Benchmark for defect chalcopyrite CoGa2S4

### Lattice constant a
| source | value | notes |
|---|---|---|
| r2SCAN | 5.274 Å | calculated |
| measured | 5.254 Å | α |

### Lattice constant c
| source | value | notes |
|---|---|---|
| r2SCAN | 10.4 Å | calculated |
| measured | 10.393 Å | α |